DFT-r2SCAN gives Ag6SbAsO8 in P23 (remark: doubtful: the cell and its end members may not have kept one structure) an energy relative to the composition-weighted average of Ag₃AsO₄ and Ag₃SbO₄ in their P4̄3n forms of 4.493 meV/atom.